Compound & Symmetry & Method & Remark & Result \\
\hline
Tl$_{3}$In$_{5}$Se$_{8}$ & P422 & r2SCAN & - & density 6.57 g/cm³; energy above competing phases 29 meV/atom; cohesive energy 3.05 eV/atom \\
cubic CoGa(110) on a cubic germanium telluride (100) substrate & - & r²SCAN+rVV10 with HSE06 band edges & this method failed a lab check: a barrier's change between two metals on one substrate & electron barrier 0.159 eV; hole barrier 0.123 eV \\